Compound	Symmetry	System	Functional	Result
1T-PdTe₂	-	-	HSEsol	DOS within ~0.4 eV of EF 0.408 states/eV per atom
MnCoFe2Al8	P4/mmm	1 + 1 superlattice	HSE06 hybrid DFT	DOS within ~0.4 eV of EF 0.076 states/eV per atom; spin polarisation of the electronic states near the Fermi level -18.90 %; largest on-site spin moment 1.437 μB